First-principles data

When the reaction O-H* + MoO2Cl2 → O-MoO2Cl* + HCl at a full inhibitor layer of pivalic acid (bound by tBuCOOH + OH* → C5H9O2* + H2O; 2.8 per nm²), less one molecule per cell, on OH-terminated amorphous SiO2 (4.1 OH nm⁻²) (1.45 nm² cell, gas at 10 Pa) is calculated with transition-state theory on r2SCAN+rVV10 (remark: not checked against measurements; one patch of a glass that a learned potential made; the slab has a lower form; with estimated vibrations), the log₁₀ of the net reaction rate per surface site (s⁻¹) at 250 °C, side reactions ignored is -1.0, the log₁₀ of the net reaction rate per surface site (s⁻¹) at 400 °C, side reactions ignored is -1.1 and the log₁₀ of the net reaction rate per surface site (s⁻¹) at 550 °C, side reactions ignored is -1.0.